Computed values

Crystal & Symmetry & Case & Method & Remark & Result \\
\hline
cubic nickel disilicide & Fm-3m, no. 225 & Ir impurity, chemical-potential range limited by precipitation of the pure elements or by vacancies forming spontaneously, without other compounds as competing phases & RPBE on r²SCAN geometries & the same calculation in r2SCAN missed its lab check; may not be converged with the cell's size; this route is in doubt & equilibrium activation energy of diffusion by Si vacancies, from its most stable site (Ni-rich) 1.40 eV; equilibrium activation energy of diffusion by Si vacancies, from its most stable site (Si-rich) 3.07 eV \\
TaSi2 & P6222 & dissolved Sn, rich limits set by the pure elements or spontaneous vacancies, ignoring other compounds & optB86b-vdW on r²SCAN geometries & the same calculation in r2SCAN missed its lab check & equilibrium activation energy of diffusion by Si vacancies, from its most stable site (Ta-rich) 1.80 eV; equilibrium activation energy of diffusion by Si vacancies, from its most stable site (Si-rich) 2.48 eV \\
RhSi & Pnma & dissolved Cu, rich limits set by the pure elements or spontaneous vacancies, ignoring other compounds & optB86b-vdW on r²SCAN geometries & the same calculation in r2SCAN missed its lab check & equilibrium activation energy of diffusion by Si vacancies, from its most stable site (Rh-rich) 1.83 eV; equilibrium activation energy of diffusion by Si vacancies, from its most stable site (Si-rich) 5.81 eV \\
RuSi & Pm-3m & dissolved Fe, rich limits set by the pure elements or spontaneous vacancies, ignoring other compounds & DFT (r2SCAN) & this method missed its lab check & equilibrium activation energy of diffusion by Si vacancies, from its most stable site (Ru-rich) 3.55 eV; equilibrium activation energy of diffusion by Si vacancies, from its most stable site (Si-rich) 4.35 eV \\